Computed values

| compound | space group | case | method | remark | result |
|---|---|---|---|---|---|
| BiGeSe3 | R-3 | - | Meep, on r²SCAN with the gap of HSE06 | - | extinction ratio of the wire grid at 365 nm 47.4 dB; transmission of the wire grid at 365 nm 57 % |
| PtGaSi | Cmce | - | Meep, on r²SCAN | - | extinction ratio of the wire grid at 365 nm 33.8 dB; transmission of the wire grid at 365 nm 64 % |
| TaW₃Cu | P4/nmm | gap: HSE06, wavelength: 365, period: 100, width: 30, height: 150 | Meep, on r²SCAN | - | extinction ratio of the wire grid at 365 nm 39.5 dB; transmission of the wire grid at 365 nm 64 % |
| W₃MoReC₅ | Pm | - | Meep, on r²SCAN | - | extinction ratio of the wire grid at 365 nm 59.6 dB; transmission of the wire grid at 365 nm 57 % |
| ZrNiGe half-Heusler | - | - | Meep, on r²SCAN with the gap of HSE06 | - | extinction ratio of the wire grid at 365 nm 51.9 dB; transmission of the wire grid at 365 nm 54 % |
| Rh₂WO₆ | P312 | - | Meep, on r²SCAN+U with the gap of HSE06 | - | extinction ratio of the wire grid at 365 nm 23.3 dB; transmission of the wire grid at 365 nm 68 % |
| CaCoRh₂O₅ | Cmcm | - | Meep, on r²SCAN+U with the gap of HSE06 | - | extinction ratio of the wire grid at 365 nm 4.4 dB; transmission of the wire grid at 365 nm 89 % |
| Re₈CuAl₅ | P4mm | - | Meep, on r²SCAN | - | extinction ratio of the wire grid at 365 nm 50.2 dB; transmission of the wire grid at 365 nm 57 % |
| TiTaRe₂ | R-3m | gap: HSE06, wavelength: 365, period: 100, width: 27, height: 150 | Meep, on r²SCAN | - | extinction ratio of the wire grid at 365 nm 52.5 dB; transmission of the wire grid at 365 nm 65 % |
| 2H-WSe₂ | - | - | Meep, on r²SCAN+rVV10 with the gap of HSE06 | - | extinction ratio of the wire grid at 365 nm 36.2 dB; transmission of the wire grid at 365 nm 61 % |
| Ba₆Pb₁₀Zr₅O₁₆Se₄S₆ | I4/mmm | - | Meep, on r²SCAN with the gap of HSE06 | - | extinction ratio of the wire grid at 365 nm 39.9 dB; transmission of the wire grid at 365 nm 63 % |
| Nd₃CuO | Cmcm | - | Meep, on r²SCAN | - | extinction ratio of the wire grid at 365 nm 18.9 dB; transmission of the wire grid at 365 nm 64 % |
| Ga₄As₃N | P-43m | - | Meep, on r²SCAN | - | extinction ratio of the wire grid at 365 nm 22.0 dB; transmission of the wire grid at 365 nm 67 % |
| ScHfPt₂SnBi | P-4m2 | gap: HSE06, wavelength: 365, period: 100, width: 30, height: 150 | an index that was given by hand | a lower bound, with an index that was given by hand | extinction ratio of the wire grid at 365 nm 67.6 dB |
| Ge2SbAs3 | P3m1 | - | Meep, on r²SCAN+rVV10 | - | extinction ratio of the wire grid at 365 nm 59.0 dB; transmission of the wire grid at 365 nm 57 % |
| TaIr₃H | Pm-3m | gap: HSE06, wavelength: 365, period: 100, width: 30, height: 150 | Meep, on r²SCAN | - | extinction ratio of the wire grid at 365 nm 44.8 dB; transmission of the wire grid at 365 nm 64 % |
| Ba3Ti3O8 | P-1 | - | Meep, on r²SCAN+U with the gap of HSE06 | - | extinction ratio of the wire grid at 365 nm 1.2 dB; transmission of the wire grid at 365 nm 92 % |
| CaBeAlSiAs | P3m1 | - | Meep, on r²SCAN with the gap of HSE06 | - | extinction ratio of the wire grid at 365 nm 35.2 dB; transmission of the wire grid at 365 nm 57 % |
| Ta2MoCN2 | Amm2 | - | Meep, on r²SCAN | - | extinction ratio of the wire grid at 365 nm 45.8 dB; transmission of the wire grid at 365 nm 59 % |
| ScIr₃B | P4/mbm | - | Meep, on r²SCAN | - | extinction ratio of the wire grid at 365 nm 34.6 dB; transmission of the wire grid at 365 nm 65 % |
| TaWSi4 | P4/mmm | - | Meep, on r²SCAN | - | extinction ratio of the wire grid at 365 nm 60.3 dB; transmission of the wire grid at 365 nm 58 % |
| Bi₂SnS₄ | Pnma | gap: G0W0, wavelength: 365, period: 100, width: 30, height: 150 | Meep, on r²SCAN with the gap of G0W0 from r²SCAN | - | extinction ratio of the wire grid at 365 nm 54.9 dB; transmission of the wire grid at 365 nm 56 % |
| CuAlSi2As4 | I-4 | gap: G0W0, wavelength: 365, period: 100, width: 30, height: 150 | Meep, on r²SCAN with the gap of G0W0 from r²SCAN | - | extinction ratio of the wire grid at 365 nm 36.2 dB; transmission of the wire grid at 365 nm 62 % |
| GaAlSb₂ | P-4m2 | gap: HSE06, wavelength: 365, period: 100, width: 30, height: 150 | an index that was given by hand | with an index that was given by hand | extinction ratio of the wire grid at 365 nm 63.5 dB; transmission of the wire grid at 365 nm 58 %; film RI at 365 nm 4.00; Im(ñ) of the film at 365 nm 2.40 |